| crystal | case | theory | remark | reaction energy of filling the O vacancy (negative if favourable) (from ½F2, charge 0 when empty and +1 when filled, Fermi level at the conduction band minimum) [eV] | reaction energy of filling the O vacancy (negative if favourable) (from ½F2, charge +2 when empty and +1 when filled, Fermi level at the conduction band minimum) [eV] |
|---|---|---|---|---|---|
| F_O in low-density a-InGaZnO$_4$ (5.24 g/cm³) | O site, d(Ga–O) = 1.82, 1.89 Å and d(Zn–O) = 2.03 Å in the defect-free cell | HISS | a learned potential made the glass; not checked against measurements; one site in one model | -5.25 | -5.14 |